With rVV10, we obtain for Ge2Mg3ZnO6 (P4mm) a formation energy of -1.81 eV/atom. Calculations on HgIn4As4S (R3m) with DFT-PBEsol yield a formation energy of -0.20 eV/atom. Calculations on TiRhCoPb (F-43m) with DFT-PBEsol (remark: not the ground state) yield a formation energy of -0.18 eV/atom. Calculations on RuPt4NiAl4 (Amm2) with BEEF-vdW yield a formation energy of -0.59 eV/atom. Calculations on ZrTiMoPd (P4mm) with DFT-HSE06 (remark: doubtful: it includes the strain energy of another functional's geometry) yield a formation energy of -0.44 eV/atom. Calculations on MnNi3 (I4/mmm) with SevenNet-l3i5 (machine-learned potential) yield a formation energy of -0.10 eV/atom. With DFT-HSE06, we obtain for NiNb (Pm-3m) a formation energy of 0.09 eV/atom. In the lab, NiNb (phase not stated) shows a formation enthalpy of -45.2 kJ/mol. Calculations on Cr2Rh2C (R-3m) with vdW-DF2 yield a formation energy of -0.10 eV/atom.